Q: What does transition-state theory on rev-vdW-DF2//r2SCAN+rVV10 give for tetrakis(dimethylamido)hafnium adsorbed on a full inhibitor layer of (3-aminopropyl)triethoxysilane (bound by APTES + H* → SiC7H18NO2* + C2H6O; 1.7 per nm²) on a-HfO2 with a surface OH coverage of 6.7 per nm² (in-plane cell area 1.19 nm²) (remark: not checked against measurements; one patch of a glass that a learned potential made; with estimated vibrations)?
A: The Arrhenius activation energy of molecular desorption at 250 °C is 0.68 eV, the common logarithm of k_des in s⁻¹ for the molecularly adsorbed species leaving intact at 150 °C is 11.0 and the common logarithm of k_des in s⁻¹ for the molecularly adsorbed species leaving intact at 250 °C is 12.6.

Task: estimate the transition-state theory on ωB97M-V//r2SCAN+rVV10 result for trihydrido(trimethylamine)aluminium adsorbed on a full inhibitor layer of (dimethylamino)trimethylsilane (bound by SiMe3(NMe2) + H* → SiC3H9* + C2H7N; 0.7 per nm²) on methylated a-SiO2 (SiOCH model) with 2.8 Si-CH3 and 1.4 OH per nm² (in-plane cell area 1.45 nm²) (remark: not checked against measurements; one patch of a glass that a learned potential made; the slab may have a lower form; with estimated vibrations).
Answer: Arrhenius activation energy of molecular desorption at 250 °C 0.48 eV, common logarithm of k_des in s⁻¹ for the molecularly adsorbed species leaving intact at 150 °C 10.7, common logarithm of k_des in s⁻¹ for the molecularly adsorbed species leaving intact at 250 °C 11.8 and common logarithm of k_des in s⁻¹ for the molecularly adsorbed species leaving intact at 350 °C 12.5

Task: estimate the transition-state theory on rev-vdW-DF2//r2SCAN+rVV10 result for tetrakis(dimethylamido)hafnium adsorbed on a full inhibitor layer of FC6H4NH2 (bound by FC6H4NH2 → C6H5NF* + ½ H2; 2.7 per nm²) on bare W(110) (1.48 nm² cell) (remark: not checked against measurements; with estimated vibrations).
Answer: Arrhenius activation energy of molecular desorption at 250 °C 0.74 eV, common logarithm of k_des in s⁻¹ for the molecularly adsorbed species leaving intact at 150 °C 10.3 and common logarithm of k_des in s⁻¹ for the molecularly adsorbed species leaving intact at 250 °C 12.0

Q: What does transition-state theory on r2SCAN+rVV10 give for MoO2Cl2 adsorbed on a full inhibitor layer of butanethiol (bound by BuSH → C4H9S* + ½ H2; 5.7 per nm²), less one molecule per cell, on Ru(0001), with a quarter layer of O in hcp hollows (2×2) (1.76 nm² cell) (remark: not checked against measurements; it binds more strongly between the inhibitors; rates may be too high at low temperature; the reference layer relaxed to a lower form; with estimated vibrations)?
A: The Arrhenius activation energy of molecular desorption at 400 °C is 0.50 eV, the log10 of the frequency factor for molecular desorption in s⁻¹ at 400 °C is 16.4, the common logarithm of k_des in s⁻¹ for the molecularly adsorbed species leaving intact at 250 °C is 11.6 and the common logarithm of k_des in s⁻¹ for the molecularly adsorbed species leaving intact at 400 °C is 12.7.

Task: estimate the transition-state theory on rev-vdW-DF2//r2SCAN+rVV10 result for RuO4 adsorbed on a full inhibitor layer of 1-octanethiol (bound by OctSH → C8H17S* + ½ H2; 5.6 per nm²), less one molecule per cell, on bare TiN(100) (1.78 nm² cell) (remark: not checked against measurements; the reference layer relaxed to a lower form; with estimated vibrations).
Answer: Arrhenius activation energy of molecular desorption at 250 °C 4.74 eV, common logarithm of k_des in s⁻¹ for the molecularly adsorbed species leaving intact at 150 °C -38.6, common logarithm of k_des in s⁻¹ for the molecularly adsorbed species leaving intact at 250 °C -27.8 and common logarithm of k_des in s⁻¹ for the molecularly adsorbed species leaving intact at 350 °C -20.5